Compound  Space group  Case  Functional  Result
trigonal B5AlSb6  P3m1  -  GGA-PBE  electronic density of states near the Fermi level (within about 0.4 eV) 0.105 states/eV per atom
Os2Hf Laves phase  -  -  r²SCAN  electronic density of states near the Fermi level (within about 0.4 eV) 0.824 states/eV per atom
rhombohedral Zn2Cd3O5  R-3m  neutral Vac_Cd (site 1 of 2), calculated in a cell of 30 atoms  r²SCAN  electronic density of states near the Fermi level (within about 0.4 eV) 0.349 states/eV per atom
cubic lanthanum hexaboride (LaB6)  Pm-3m  -  GGA-PBEsol  electronic density of states near the Fermi level (within about 0.4 eV) 0.132 states/eV per atom
Li6FeNiN4  I222  neutral H interstitial, 24-atom cell  LDA  electronic density of states near the Fermi level (within about 0.4 eV) 0.339 states/eV per atom; degree of spin polarisation around EF 13.94 %; total magnetization of the cell 3.041 μ_B; maximum local spin moment 1.885 μ_B
monoclinic Nb3TaSe8  P2/m  neutral Vac_Se (site 2 of 4), calculated in a cell of 24 atoms  WC  electronic density of states near the Fermi level (within about 0.4 eV) 0.613 states/eV per atom
trigonal WSTe  P3m1  -  r2SCAN+D3(BJ)  electronic density of states near the Fermi level (within about 0.4 eV) 0.052 states/eV per atom
tetragonal La2H5  I4_1/amd  F_H (14-fold site), F doping level: 5%  MS2  electronic density of states near the Fermi level (within about 0.4 eV) 0.161 states/eV per atom